WC predicts that a 2D slab of CdSnSeTe (+2% in-plane biaxial strain) (remark: doubtful) has a conduction band minimum below the vacuum level of 4.66 eV.